Calculated properties

| formula | case | method | remark | result |
|---|---|---|---|---|
| clean (100)-oriented TiN surface | reaction [C7H8N]* + MoO2Cl2 → Cl* + [C7H8N]MoO2Cl at a full inhibitor layer of p-toluidine (bound by toluidine → C7H8N* + ½ H2; 5.6 per nm²), less one molecule per cell,, 1.78 nm² supercell | rev-vdW-DF2//r2SCAN+rVV10 | not checked against measurements; in the adsorbed product the ligand only bridges to the surface | ΔE_rxn (separated reactants → adsorbed products) -0.94 eV |
| amorphous HfO2 with 6.7 OH per 100 Å² of surface | reaction O-H* + Hf(OiPr)4 → O-Hf(OiPr)3* + iPrOH (Hf(OiPr)4 = tetraisopropoxohafnium) at a full inhibitor layer of aniline (bound by aniline + OH* → C6H6N* + H2O; 4.2 per nm²), 1.19 nm² supercell | r2SCAN+rVV10 | not checked against measurements; a surface atom is drawn up, over an unknown barrier; one patch of a glass that a learned potential made | ΔE_rxn (separated reactants → adsorbed products) 0.04 eV; overall energy change of reaction from isolated reactants to isolated products 0.63 eV |
| bare Ru(0001) slab | reaction C8H18O3P* + H2O → OctPO3H2 + OH* at a full inhibitor layer of octylphosphonic acid (bound by OctPO3H2 → PC8H18O3* + ½ H2; 5.7 per nm²), 1.57 nm² supercell | r2SCAN+rVV10 | this method missed its lab check on layers' densities and losses; other bonds change too | overall energy change of reaction from isolated reactants to isolated products 2.16 eV |
| bare W(110) slab | reaction Hf(OiPr)4 → Hf(OiPr)3* + OiPr* (Hf(OiPr)4 = tetraisopropoxohafnium) at a full inhibitor layer of aniline (bound by aniline → C6H6N* + ½ H2; 2.7 per nm²), less one molecule per cell,, 1.48 nm² supercell | r2SCAN+rVV10 | not checked against measurements | ΔE_rxn (separated reactants → adsorbed products) -1.48 eV |
| bare Cu(111) slab | reaction CCTBA → Co2(CO)5(C6H10)* + CO* (CCTBA = dicobalt hexacarbonyl tert-butylacetylene) at a full inhibitor layer of aniline (bound by aniline → C6H6N* + ½ H2; 5.4 per nm²), 1.48 nm² supercell | optB88-vdW//r2SCAN+rVV10 | not checked against measurements; a product has no bond to the surface, and might desorb; a surface atom is drawn up, over an unknown barrier | ΔE_rxn (separated reactants → adsorbed products) 0.92 eV |
| amorphous SiO2 with 4.1 OH per 100 Å² of surface | reaction O-H* + Cu(hfac)2 → O-Cu(hfac)* + Hhfac (Cu(hfac)2 = bis(hexafluoroacetylacetonato)copper), 2.90 nm² supercell | optB88-vdW//r2SCAN+rVV10 | not checked against measurements; one patch of a glass that a learned potential made; the slab has a lower form | ΔE_rxn (separated reactants → adsorbed products) -0.60 eV; overall energy change of reaction from isolated reactants to isolated products 0.03 eV; ΔE_des (gaseous product) 0.63 eV |
| O-MoOF3*-bearing amorphous MoO3 surface (4.1 OH per nm², representing native MoOx) formed by O-H* + MoOF4 → O-MoOF3* + HF | reaction MoOF3* + H2 → MoHF3(OH)*, 1.46 nm² supercell | rev-vdW-DF2//r2SCAN+rVV10 | not checked against measurements; one patch of a glass that a learned potential made; the precursor's own reaction is doubtful | ΔE_rxn (separated reactants → adsorbed products) 1.05 eV |
| bare Mo(110) slab | reaction MoO2Cl2 → MoO2Cl* + Cl* at a full inhibitor layer of CF3C2H4SH (bound by CF3C2H4SH → C3H4SF3* + ½ H2; 5.9 per nm²), 1.54 nm² supercell | rev-vdW-DF2//r2SCAN+rVV10 | not checked against measurements; the inhibitors move aside, over an unknown barrier | ΔE_rxn (separated reactants → adsorbed products) -1.88 eV |